Computed values

optB88-vdW//rev-vdW-DF2 gives the reaction Mo(N(CH3)2)4* → Mo(CH3NCH2)(N(CH3)2)3* + H* on Mo(110) precovered with 9.1 NH per nm² (1.75 nm² cell) (remark: the same calculation in rev-vdW-DF2 missed its lab check on clean surfaces' barriers; the layer has a lower arrangement that the search missed; the layer rearranges into a higher form than its reference, and a lower one may exist) an energy of the transition state relative to the gas-phase reactant of -0.72 eV and an energy of the transition state less that on the clean surface, both relative to the gas of 2.81 eV. optB88-vdW//rev-vdW-DF2 predicts that the reaction Rh(EtCp)(chd)* → Rh(chd)* + (EtCp)* on Rh(111) precovered with 1.3 (EtCp) per nm² (1.57 nm² cell, chd: 1,3-cyclohexadiene) (remark: the same calculation in rev-vdW-DF2 missed its lab check on clean surfaces' barriers; the path may rise further; any barrier to entering the layer is left out; only an estimate, as no saddle converged) has an energy of the transition state relative to the gas-phase reactant of -0.77 eV. RPBE//rev-vdW-DF2 predicts that the reaction Ru(acac)3* → Ru(acac)2* + acac* on Al-terminated RuAl(100) precovered with 4.3 C2H5 per nm² (1.61 nm² cell, acac: acetylacetonate) (remark: a lower path may have been missed; only an estimate, as no saddle converged) has an energy of the transition state relative to the gas-phase reactant of 6.32 eV. RPBE//rev-vdW-DF2 predicts that the reaction MeCpH* → (MeCp)* + H* on Si-terminated HfSi(210) (axes b < c < a) (MeCpH: 1-methylcyclopentadiene) (remark: the saddle is mainly another motion than the bond's breaking) has an energy of the transition state relative to the gas-phase reactant of 0.52 eV. rev-vdW-DF2 gives the loss of one H atom from adsorbed HCHO to the Ru(0001) surface, leaving HCO* and H*, at a CH3 precoverage of 5.9 per nm² (1.02 nm² of surface per periodic cell) (remark: this method missed its lab check on clean surfaces' barriers; any barrier to entering the layer is left out) an energy of the transition state relative to the gas-phase reactant of -1.03 eV. RPBE//rev-vdW-DF2 gives the reaction Co(iPr-amd)2* → Co(CH3CH(CH3)NC(CH2)NCH(CH3)CH3)(iPr-amd)* + H* on Si-terminated CoSi2(111) precovered with 0.7 iPr-amd per nm² (1.49 nm² cell, iPr-amd: N,N'-diisopropylacetamidinate) (remark: the barrier may be far too high, as the path may not begin at the reactant's lowest pose; may be bound too weakly, as this method favours another spin; the top lies below the separated reactants or products) an energy of the transition state relative to the gas-phase reactant of 1.94 eV. optB88-vdW//rev-vdW-DF2 gives the reaction IrCp(CO)2* → IrCp(CO)* + CO* on Ir(211) precovered with 7.7 O per nm² (1.82 nm² of surface per periodic cell) (remark: the same calculation in rev-vdW-DF2 missed its lab check on clean surfaces' barriers) an energy of the transition state relative to the gas-phase reactant of -1.94 eV and an energy of the transition state less that on the clean surface, both relative to the gas of 2.72 eV. rev-vdW-DF2 predicts that the reaction Al(CH3)3* → Al(CH3)2* + CH3* on Al-terminated γ-TiAl(110) precovered with 17.5 Al per nm² (1.37 nm² of surface per periodic cell) (remark: this method missed its lab check on clean surfaces' barriers) has an energy of the transition state relative to the gas-phase reactant of -0.79 eV and an energy of the transition state less that on the clean surface, both relative to the gas of 0.17 eV. r2SCAN+rVV10//rev-vdW-DF2 gives the reaction AlH3(N(CH3)3)* → AlH3* + N(CH3)3* on Al-terminated Al3Ta(110) precovered with 7.2 Br per nm² (1.4 nm² cell) (remark: the same calculation in rev-vdW-DF2 missed its lab check on clean surfaces' barriers; the layer has a lower arrangement that the search missed; the surface itself rearranges; may include a further rebuilding of the surface; the saddle is mainly another motion than the bond's breaking) an energy of the transition state relative to the gas-phase reactant of -0.51 eV. RPBE//rev-vdW-DF2 predicts that the reaction WCl5* → WCl4* + Cl* on Si-terminated tetragonal WSi2(112) precovered with 7.2 H per nm² (1.24 nm² cell) (remark: the surface itself rearranges; the layer rearranges into a higher form than its reference, and a lower one may exist) has an energy of the transition state relative to the gas-phase reactant of 0.60 eV and an energy of the transition state less that on the clean surface, both relative to the gas of 1.95 eV. rev-vdW-DF2 predicts that the reaction AlCpI2* → AlCpI* + I* on Al-terminated NiAl(100) (remark: this method missed its lab check) has an energy of the transition state relative to the gas-phase reactant of -3.39 eV. optB88-vdW//rev-vdW-DF2 predicts that Si3H8* dissociation into SiH3SiHSiH3* and H* on Si-terminated NbSi2(10-12) with 9.1 preadsorbed Cl atoms per nm² (1.53 nm² of surface per periodic cell) (remark: the same calculation in rev-vdW-DF2 missed its lab check on clean surfaces' barriers; the layer has a lower arrangement that the search missed; the barrier may be too high, as the path starts above the reactants' lowest state; the surface itself rearranges; the layer rearranges into a higher form than its reference, and a lower one may exist; the search may have missed a lower arrangement of the layer; may include a further rebuilding of the surface) has an energy of the transition state relative to the gas-phase reactant of 1.73 eV. r2SCAN+rVV10//rev-vdW-DF2 gives RhCl(CO)2* → RhCl(CO)* + CO* on Cl-precovered (5.9 nm⁻²) Al/Rh-terminated RhAl(110) (1.01 nm² of surface per periodic cell) (remark: the same calculation in rev-vdW-DF2 missed its lab check on clean surfaces' barriers) an energy of the transition state relative to the gas-phase reactant of -1.62 eV and an energy of the transition state less that on the clean surface, both relative to the gas of 1.87 eV. RPBE//rev-vdW-DF2 gives the reaction Sc(N(CH3)2)3* → Sc(CH3NCH2)(N(CH3)2)2* + H* on Al/Sc-terminated Al3Sc(111) precovered with 3.4 N(CH3)2 per nm² (2.03 nm² of surface per periodic cell) (remark: the surface itself rearranges; the layer rearranges into a higher form than its reference, and a lower one may exist) an energy of the transition state relative to the gas-phase reactant of 2.98 eV and an energy of the transition state less that on the clean surface, both relative to the gas of 2.81 eV. optB88-vdW//rev-vdW-DF2 predicts that the reaction Ti(CH3)2Cp2* → Ti(CH3)2(Cp)* + (Cp)* on Si-terminated C54-TiSi2(111) precovered with 5.5 I per nm² (1.82 nm² of surface per periodic cell) (remark: the same calculation in rev-vdW-DF2 missed its lab check on clean surfaces' barriers; DFT didn't follow the whole path) has an energy of the transition state relative to the gas-phase reactant of 0.65 eV. r2SCAN+rVV10//rev-vdW-DF2 predicts that the dissociation of adsorbed Si3H8 into adsorbed SiH3SiH2SiH2 and H on CO-precovered Co/Si-terminated CoSi(100) (3.4 CO/nm²) (1.17 nm² of surface per periodic cell) (remark: the same calculation in rev-vdW-DF2 missed its lab check on clean surfaces' barriers; the slab's lower magnetic state isn't used) has an energy of the transition state relative to the gas-phase reactant of -2.61 eV. RPBE//rev-vdW-DF2 gives the reaction TiCpCl3* → TiCl3* + (Cp)* on Al-terminated Al3Ti(110) precovered with 5.0 C2H5 per nm² (1.4 nm² of surface per periodic cell) (remark: the program warned about an electronic state; the layer rearranges into a higher form than its reference, and a lower one may exist; a lower path, on which other bonds change too, may exist) an energy of the transition state relative to the gas-phase reactant of 5.14 eV. RPBE//rev-vdW-DF2 predicts that the reaction I2* → 2 I* on Si-terminated MnP-type RhSi(011) (axes b < a < c) precovered with 17.7 F per nm² (1.58 nm² cell) (remark: the surface itself rearranges; the layer rearranges into a lower form than its reference; may include a further rebuilding of the surface; only an estimate, as no saddle converged) has an energy of the transition state relative to the gas-phase reactant of 5.26 eV. RPBE//rev-vdW-DF2 predicts that the reaction Si2Cl6* → 2 SiCl3* on Ni/Si-terminated NiSi(111) precovered with 5.2 Cl per nm² (1.16 nm² of surface per periodic cell) (remark: the search may have missed a lower arrangement of the layer; only an estimate, as no saddle converged) has an energy of the transition state relative to the gas-phase reactant of 4.23 eV. r2SCAN+rVV10//rev-vdW-DF2 gives the reaction Ni(CH2CHCH2)(Cp)* → Ni(cyclo[CCHCHCHCH])(CH2CHCH2)* + H* on Ni-terminated δ-Ni2Si(100) (axes b < a < c) precovered with 7.6 H per nm² (1.05 nm² of surface per periodic cell) (remark: the same calculation in rev-vdW-DF2 missed its lab check on clean surfaces' barriers; the layer rearranges into a higher form than its reference, and a lower one may exist; DFT didn't follow the whole path) an energy of the transition state relative to the gas-phase reactant of -0.98 eV. rev-vdW-DF2 predicts that the decomposition of surface-bound Co(CH2CHCH2)(CO)3 to surface-bound Co(CH2CHCH)(CO)3 and hydrogen adatom on Co(0001) (remark: this method missed its lab check; it probably has a faster way to split) has an energy of the transition state relative to the gas-phase reactant of -2.15 eV.